## VAl [Cmmm]
r2SCAN + SOC results
orbital moment of V for c-axis magnetisation: -0.014 Bohr magnetons
V orbital moment for magnetization along the b axis: -0.011 Bohr magnetons

## Pr₂(C₂O₄)(HPO₃)₂·4H₂O [P1̄]
HSE06 hybrid DFT results
remark: 4f levels left out
theoretical band gap: 5.61 eV

## Sn₄Co₂BaO₁₁ [C2/c]
r2SCAN+U results
Sn 5p PDOS per atom integrated over occupied states: 0.9
occupied Sn 5p band center relative to the valence band maximum: -4.67 eV
O 2p PDOS per atom integrated over occupied states: 5.1
occupied O 2p band center relative to the valence band maximum: -3.15 eV

## Y₈Ge₅Bi [I4̄]
r2SCAN meta-GGA results
g(EF): 0.50 per eV per atom

## AlY₆Te₅ [C2/m]
r2SCAN+rVV10 results
theoretical band gap including spin-orbit coupling: 0.00 eV

## AgRhCa₂C [P4/mmm]
r2SCAN meta-GGA results
real part ε1 of the complex permittivity for 633 nm light: -0.25
imaginary dielectric function ε2(633 nm): 11

## GaCuGeTe₄ [I4̄]
r2SCAN+rVV10 results
dE_g/dP: -67.7 meV/GPa
theoretical dE_g/d ln V: 2.67 eV
theoretical direct band gap deformation potential ∂Eg,dir/∂ln V: -1.25 eV
modulus of hydrostatic compression: 39.5 GPa

## IrNiY₂B₂N₂ [P4̄m2]
r2SCAN meta-GGA results
interband part of Im ε(ω) at a photon energy of 0.5 eV: 10
interband part of Im ε(ω) at a photon energy of 0.75 eV: 5.0
interband part of Im ε(ω) at a photon energy of 1 eV: 25
interband part of Im ε(ω) at a photon energy of 1.25 eV: 16
interband part of Im ε(ω) at a photon energy of 1.5 eV: 11
interband part of Im ε(ω) at a photon energy of 2 eV: 8.3

## ScNa₂Cl₅ [Cmcm]
r2SCAN+rVV10 results
density of states effective mass for electrons: 4.9 m_e
effective conduction band density of states (300 K): 2.7e+20 per cm³
gap to the next-higher conduction band: 0.00 eV
hole eff. mass: 2.9 m_e
mdh*: 3.5 m_e
NV (300 K): 1.7e+20 per cm³

## Zr2Cu2Ga3 [Cmcm]
r2SCAN meta-GGA results
⟨q_Bader⟩(Zr): 1.50 e
⟨q_Bader⟩(Cu): -0.45 e
⟨q_Bader⟩(Ga): -0.70 e

## Gd3TaO7 [Cmcm]
r2SCAN meta-GGA results
O 2p PDOS per atom integrated over occupied states: 4.9
occupied O 2p band center relative to the valence band maximum: -2.27 eV

## Bi2SiO5 [C2/c]
HSE06 hybrid DFT results
theoretical band gap: 4.22 eV

## C₁₈H₁₄N₂O₃ [P1̄]
r2SCAN+rVV10 results
hole effective mass at 23° from [110]: 5.5 m_e
hole effective mass at 10° from [101̄]: 18 m_e

## GaAuZr₄C₂ [P6̄m2]
r2SCAN meta-GGA results
N_4d(EF) of Zr in states/(eV·Zr atom): 0.84
N_5d(EF) of Au in states/(eV·Au atom): 0.11
N_4s(EF) of Ga in states/(eV·Ga atom): 0.023
N_4p(EF) of Ga in states/(eV·Ga atom): 0.29
N_2p(EF) of C in states/(eV·C atom): 0.13

## Na2HgGeO4 [Pmn21]
r2SCAN meta-GGA results
principal EFG component Vzz at the Na site: -0.75 ×10²¹ V/m²
asymmetry parameter of the electric field gradient at Na: 0.56
unsigned quadrupole coupling constant (QCC) of Na: 1.88 MHz
maximum sodium nuclear quadrupole resonance (NQR) frequency: 0.987 MHz
principal EFG component Vzz at the Ge site: -1.66 ×10²¹ V/m²
asymmetry parameter of the electric field gradient at Ge: 0.42

## Remeika phase Sn₁₃Co₄Sm₃
r2SCAN meta-GGA results
first-neighbor distance r(Co–Sn): 2.59 Å
NN Sn–Sn separation: 3.01 Å
first-neighbor distance r(Sm–Sn): 3.30 Å